Calculated properties

Calculations on Cl4Cu2Zn (I-42m) with r²SCAN+rVV10 yield a computed band gap of 1.7 eV.
With r²SCAN+D4, we obtain for GeISbTe2 (P-3m1) a computed band gap of 0.8 eV.